First-principles data

an unsupported 3-cation-layer HfO2 (001) slab cleaved from the monoclinic P21/c phase (unpassivated) was studied in one-shot HSE06 on r2SCAN+rVV10 orbitals and geometries (remark: not checked against measurements; it may have no barrier to the lower form; only metastable), where its surface energy (mean of both faces) equals 1.8 J/m² and its energy relative to the bulk monoclinic (P21/c) phase equals 1007.1 meV per cation.